AlB2-type VB2 (P6/mmm); r²SCAN; density of electronic states g(E) within roughly 0.2 eV on either side of the Fermi level 0.380 states/eV per atom; ⟨v_F⟩ 5.104 10⁵ m/s; direction-averaged Drude plasma frequency 6.151 eV; bare in-plane plasma frequency ω_p,ab 5.799 eV; Drude ħω_p (c-axis component) 6.801 eV; directionally averaged resistivity–mean free path product 7.251 10⁻¹⁶ Ω m²
rocksalt scandium antimonide (Fm-3m), external pressure of 3 GPa; DFT-LDA; density of electronic states g(E) within roughly 0.2 eV on either side of the Fermi level 0.184 states/eV per atom; ⟨v_F⟩ 7.208 10⁵ m/s
Ga₂NP (P3m1), with the lattice vectors of Al₂NP; revTPSS; density of electronic states g(E) within roughly 0.2 eV on either side of the Fermi level 0.079 states/eV per atom
A15 V₃Sn (Pm-3n); GGA-PBE; density of electronic states g(E) within roughly 0.2 eV on either side of the Fermi level 1.440 states/eV per atom
boron phosphide (BP) (P-6m2); r²SCAN; density of electronic states g(E) within roughly 0.2 eV on either side of the Fermi level 0.281 states/eV per atom; ⟨v_F⟩ 15.23 10⁵ m/s; energy difference ΔE with respect to the zincblende phase 1482 meV per atom
full-Heusler TiNi₂Sn; r2SCAN+rVV10; density of electronic states g(E) within roughly 0.2 eV on either side of the Fermi level 0.602 states/eV per atom; ⟨v_F⟩ 3.387 10⁵ m/s
CuAl₅ (P2/m); GGA-PBEsol; density of electronic states g(E) within roughly 0.2 eV on either side of the Fermi level 0.384 states/eV per atom; direction-averaged Drude plasma frequency 9.460 eV; directionally averaged resistivity–mean free path product 6.867 10⁻¹⁶ Ω m²
LaAuGe (P6₃mc), external pressure of 2 GPa; GGA-PBEsol (remark: doubtful); density of electronic states g(E) within roughly 0.2 eV on either side of the Fermi level 0.157 states/eV per atom
ZrMoN (P3m1); GGA-PBE; density of electronic states g(E) within roughly 0.2 eV on either side of the Fermi level 0.317 states/eV per atom; ⟨v_F⟩ 5.632 10⁵ m/s
B2 W₀.₅Mo₀.₅ (Pm-3m); AM05; density of electronic states g(E) within roughly 0.2 eV on either side of the Fermi level 0.537 states/eV per atom
infinite-layer CaCuO₂; DFT-LDA; density of electronic states g(E) within roughly 0.2 eV on either side of the Fermi level 0.173 states/eV per atom; ⟨v_F⟩ 6.751 10⁵ m/s
IrRhAl₂ (P3m1); WC; density of electronic states g(E) within roughly 0.2 eV on either side of the Fermi level 0.694 states/eV per atom; ⟨v_F⟩ 4.502 10⁵ m/s
CoCuAl₃ (P3m1); GGA-PBE; density of electronic states g(E) within roughly 0.2 eV on either side of the Fermi level 0.284 states/eV per atom
famatinite Cu₃SbS₄ (I-42m), external pressure of 12 GPa; r²SCAN; density of electronic states g(E) within roughly 0.2 eV on either side of the Fermi level 0.056 states/eV per atom
Ni₃Sn₂S₂ (R-3m), with the lattice vectors of Rh₃Sn₂S₂; r²SCAN; density of electronic states g(E) within roughly 0.2 eV on either side of the Fermi level 0.459 states/eV per atom
HfNbC₂ (R-3m), with the lattice vectors of HfZrC₂; GGA-PBEsol; density of electronic states g(E) within roughly 0.2 eV on either side of the Fermi level 0.338 states/eV per atom; ⟨v_F⟩ 6.080 10⁵ m/s; direction-averaged Drude plasma frequency 5.453 eV; bare in-plane plasma frequency ω_p,ab 5.348 eV; Drude ħω_p (c-axis component) 5.657 eV; directionally averaged resistivity–mean free path product 10.94 10⁻¹⁶ Ω m²
B1 zirconium nitride, external pressure of 10 GPa; RPBE; density of electronic states g(E) within roughly 0.2 eV on either side of the Fermi level 0.324 states/eV per atom; ⟨v_F⟩ 10.49 10⁵ m/s
HfTi3N2 (Amm2); GGA-PBEsol; density of electronic states g(E) within roughly 0.2 eV on either side of the Fermi level 0.465 states/eV per atom; modulus of rigidity (Hill average) 118.5 GPa; E_VRH 300.0 GPa; direction-averaged Drude plasma frequency 3.776 eV; directionally averaged resistivity–mean free path product 13.52 10⁻¹⁶ Ω m²; isotropic Poisson ratio (VRH) 0.266
AlWCO (P3m1); GGA-PBEsol; density of electronic states g(E) within roughly 0.2 eV on either side of the Fermi level 0.428 states/eV per atom; ⟨v_F⟩ 3.306 10⁵ m/s; direction-averaged Drude plasma frequency 3.540 eV; bare in-plane plasma frequency ω_p,ab 3.829 eV; Drude ħω_p (c-axis component) 2.875 eV; directionally averaged resistivity–mean free path product 14.55 10⁻¹⁶ Ω m²
AgCuSn₂ (Pmm2), with the lattice vectors of AgCuAl₂; GGA-PBE; density of electronic states g(E) within roughly 0.2 eV on either side of the Fermi level 0.333 states/eV per atom
AlPN₂ (P-4m2), with the lattice vectors of AlBN₂; revTPSS; density of electronic states g(E) within roughly 0.2 eV on either side of the Fermi level 0.335 states/eV per atom
TiAl3-type NbGa₃, with the lattice vectors of NbAl₃; revPBE; density of electronic states g(E) within roughly 0.2 eV on either side of the Fermi level 0.156 states/eV per atom; ⟨v_F⟩ 3.424 10⁵ m/s
MgAlSi (P4/nmm), with the lattice vectors of NaAlSi; r²SCAN; density of electronic states g(E) within roughly 0.2 eV on either side of the Fermi level 0.391 states/eV per atom; direction-averaged Drude plasma frequency 6.567 eV; bare in-plane plasma frequency ω_p,ab 7.087 eV; directionally averaged resistivity–mean free path product 11.35 10⁻¹⁶ Ω m²; bulk resistivity × MFP, basal plane 9.975 10⁻¹⁶ Ω m²; ρλ along the c-axis 15.67 10⁻¹⁶ Ω m²
TiMoN (P3m1), on the lattice of TiMoC; r²SCAN; density of electronic states g(E) within roughly 0.2 eV on either side of the Fermi level 0.452 states/eV per atom; ⟨v_F⟩ 4.817 10⁵ m/s; direction-averaged Drude plasma frequency 5.026 eV; bare in-plane plasma frequency ω_p,ab 4.905 eV; Drude ħω_p (c-axis component) 5.260 eV; directionally averaged resistivity–mean free path product 10.43 10⁻¹⁶ Ω m²